First-principles data

ωB97M-V/SMD//B3LYP-D4 gives H3PO4-mediated Sn–O bond scission in the SnO2 model cluster Sn(OH)3-OSn(OH)3 in water (no further explicit waters, etchant at 1 mol/L, a path on which the metal first binds the new group) (remark: this method missed its lab check; the metal has fewer neighbors than in many solids, so may react far more easily than its film; the metal may hold too few waters; ωB97M-V's barriers on metals are below measured ones; forms with a further bridge, which can be much lower, were left out) a Gibbs free energy barrier at 25 °C (largest rise from the reactants or any preceding minimum) of 44.5 kJ mol⁻¹ and a log10 of the pseudo-first-order Eyring rate constant per bond in s⁻¹ at 25 °C and 1 mol/L etchant of 5.0.
HISS gives O vacancy in the vicinity of the a-InGaZnO4/a-SiO2 interface (model no. 2) (in the amorphous SiO2, 0.4 Å away from interface 1) (remark: one site in one model; includes a wider rearrangement of the stack; an unsure charge correction; the same calculation in HSE06 missed its lab check) a thermodynamic charge-state transition energy (+2/0) measured from the valence band top of amorphous InGaZnO4 of 2.19 eV.